DFT results

Calculations on ZnCd₃S₄ [#215] with Stillinger-Weber (force field) yield an elastic Debye temperature θD of 331.0 K.

With PBEsol, we obtain for Cr₆Cu₂CN [#225] an elastic Debye temperature θD of 566.1 K.

With MACE-MPA-0 (machine-learned potential), we obtain for Y3LuO6 [Cm] an elastic Debye temperature θD of 357.5 K.

With PET-OMat-S (machine-learned potential), we obtain for Pb₄Se₃S [#221] an elastic Debye temperature θD of 187.8 K.

With PBEsol, we obtain for Cd₂YBiO₄Br₂ [#6] an elastic Debye temperature θD of 191.8 K.

With PBEsol, we obtain for Al₄As₃Sb [#25] an elastic Debye temperature θD of 349.8 K.

With PET-MAD-S 1.6+D3(BJ) (machine-learned potential), we obtain for Ge₃Hf₃N₈ [#5] an elastic Debye temperature θD of 317.8 K.

With MACE-MPA-0 (machine-learned potential), we obtain for CsPbBrCl₂ perovskite [#123] an elastic Debye temperature θD of 145.2 K.

Calculations on In₄AlP₂As₃ [#8] with PET-OMAD-S (machine-learned potential) yield an elastic Debye temperature θD of 269.2 K.

With PET-OMat-S (machine-learned potential), we obtain for Ni₆Cu₂AgIn₃ [#187] an elastic Debye temperature θD of 297.5 K.

With PET-OMAD-S (machine-learned potential), we obtain for Sn₂SiGe₃ [#44] an elastic Debye temperature θD of 264.7 K.

With MACE-MPA-0 (machine-learned potential), we obtain for InGaAl₂Sb₄ [#8] an elastic Debye temperature θD of 230.6 K.

With MACE-MPA-0 (machine-learned potential), we obtain for TiZr₂NbO₈ [#47] an elastic Debye temperature θD of 587.7 K.

Calculations on Li₄I₃Cl [#221] with PBEsol yield an elastic Debye temperature θD of 235.5 K.

With r2SCAN, we obtain for In₂AlBP₄ [#8] an elastic Debye temperature θD of 408.4 K.

Calculations on CoNi3GeSi3 [Pm] with PET-OMat-S (machine-learned potential) yield an elastic Debye temperature θD of 459.6 K.

Calculations on TaNbV₂O₈ [#2] with CHGNet 0.3.0 (machine-learned potential) yield an elastic Debye temperature θD of 437.5 K.

Calculations on SbAsO₅ [#15] with SevenNet-l3i5 (machine-learned potential) yield an elastic Debye temperature θD of 392.8 K.

Calculations on Cd₄SSeTe₂ [#25] with PBE yield an elastic Debye temperature θD of 173.4 K.

With rigid-ion Morse (force field), we obtain for TiZrSnSiO₈ [#2] an elastic Debye temperature θD of 721.7 K.

With PBEsol, we obtain for CdHgZnTe3 [Imm2] an elastic Debye temperature θD of 166.4 K.

Calculations on B2AsN [P-4m2] with PBEsol yield an elastic Debye temperature θD of 929.4 K.

Calculations on Lu₃Pt₃In₂Sn [#38] with PET-OMAD-S (machine-learned potential) yield an elastic Debye temperature θD of 215.8 K.

With GFN1-xTB (tight binding), we obtain for SiGe₃ [#115] an elastic Debye temperature θD of 335.0 K.

Calculations on SnSi₃ [#12] with r2SCAN yield an elastic Debye temperature θD of 443.3 K.

Calculations on Hf₃VO₈ [#12] with SevenNet-l3i5 (machine-learned potential) yield an elastic Debye temperature θD of 471.6 K.

With SevenNet-0 (machine-learned potential), we obtain for CsKPbO₃ [#11] an elastic Debye temperature θD of 168.8 K.

Calculations on Ti2CN [P4/mmm] with GFN1-xTB (tight binding) yield an elastic Debye temperature θD of 772.2 K.

Calculations on Hg₃Sb₂S₂Cl₈ [#12] with SevenNet-l3i5+D3(BJ) (machine-learned potential) yield an elastic Debye temperature θD of 153.8 K.

With rigid-ion Morse (force field), we obtain for BaSrTiSnO6 [I-4] (remark: doubtful) an elastic Debye temperature θD of 537.4 K.

Calculations on PtLiAgH₂ [#15] with PET-OMat-S (machine-learned potential) yield an elastic Debye temperature θD of 258.1 K.

With LDA, we obtain for Hf₄C₃N [#221] an elastic Debye temperature θD of 575.1 K.